cluster of 4 Pd atoms on the clean W termination of WC(0001), most stable structure located, not reacted with the substrate
functional: PBEsol
remark: the same calculation in r2SCAN+rVV10 missed its lab check; a larger cell may hold a lower, longer shape
energy gain per atom on clustering of isolated adatoms (positive if clustering is favorable): 0.12 eV
energy required to detach a single atom from the cluster onto the bare surface as an isolated adatom: 0.16 eV
excess energy per atom relative to the bulk metal: -0.58 eV
E_bind per atom, free-atom reference (positive = stable): 5.02 eV
energy to split into supported clusters of 2 and 2 atoms: 0.30 eV

the gas-phase reaction Cu(acac)2 → Cu(CH3C(O)CHCO)(acac) + CH3, acac: acetylacetonate
functional: PBE0-D3(BJ)
remark: not checked against measurements
molar enthalpy of reaction at 298 K: 323.3 kJ/mol
reaction entropy ΔS at T = 298 K and p = 1 bar: 184 J/(mol K)